DFT results

1. Ta2Co3Ru (space group P63/mmc): r²SCAN bulk modulus 219 GPa
2. scandium rhodium sulfide Sc₃RhS₆ (space group C2/c): r2SCAN+D4 bulk modulus 66 GPa
3. scandium zirconium copper arsenide ScZrCu₂As₃ (space group R3m): r²SCAN bulk modulus 108 GPa
4. In₆Al₂₉P₃₆H₃ (space group P3m1): r²SCAN bulk modulus 82 GPa